DFT results

[r²SCAN] Cu4Ga3AlSe8 [P1], (10-1) surface, ending in Cu2Ga2Se4 over Cu2GaAlSe4 and, on the other side, ending in Cu2GaAlSe4 over Cu2Ga2Se4: mean surface energy = 0.44 J/m², mean tensile surface stress averaged over directions = 0.6 N/m
[r²SCAN] Y3Ir2PdSn3(0001) surface [P-62m], outermost layer Y3Pd, subsurface Ir2Sn3 and, on the other side, outermost layer Ir2Sn3, subsurface Y3Pd: mean surface energy = 1.47 J/m², mean tensile surface stress averaged over directions = 0.6 N/m
[r²SCAN] Ti5Si4(001) surface [P41212], outermost layer Ti, subsurface Ti and Si and, on the other side, outermost layer Ti, subsurface Si: mean surface energy = 2.31 J/m², mean tensile surface stress averaged over directions = 1.3 N/m
[r²SCAN] ScCo2(111) surface [Fd-3m], outermost layer Co, subsurface Sc and, on the other side, outermost layer Sc, subsurface 3 Co: mean surface energy = 2.05 J/m², mean tensile surface stress averaged over directions = 2.5 N/m
[r²SCAN] ScInGa2(001) surface [P4/mmm], outermost layer ScIn, subsurface 2 Ga and, on the other side, outermost layer 2 Ga, subsurface ScIn: mean surface energy = 1.05 J/m², mean tensile surface stress averaged over directions = 2.2 N/m
[r²SCAN] ScFe6Ga6(010) surface [Immm], outermost layer ScGa4, subsurface Ga and, on the other side, outermost layer Ga, subsurface 6 Fe: mean surface energy = 1.66 J/m², mean tensile surface stress averaged over directions = 2.0 N/m
[r²SCAN] ScMgGa2(110) surface [P4/mmm], outermost layer ScMg, subsurface 2 Ga and, on the other side, outermost layer 2 Ga, subsurface ScMg: mean surface energy = 1.48 J/m², mean tensile surface stress averaged over directions = 0.3 N/m
[r²SCAN] Sr7Ru6O21(10-11) surface [R3], outermost layer O, subsurface O (out of SrO2), RuO, SrO (out of SrO2) and RuO: mean surface energy = 1.28 J/m², mean tensile surface stress averaged over directions = 0.9 N/m